First-principles data

PBEsol gives Sn2Ba2Se3Te3 [No. 8] a first-shell ⟨d⟩ at the Ba site of 3.391 angstrom.